Compound  System  Functional  Distance from B to its nearest bonded neighbor at the lowest-energy domain-wall site [Å]  AIM charge of B (Bader partitioning) at its optimal site at the domain wall [e]  Shortest B bond length in the preferred domain [Å]  AIM charge of B (Bader partitioning) in the domain of lowest energy [e]
B dopant on the Al sublattice at the (11-20)-plane 180° domain wall in wurtzite AlN  defect in the 0 charge state, armchair inversion domain wall, 1 defect/107 Å² of wall  r²SCAN+rVV10  1.64  2.20  1.66  2.18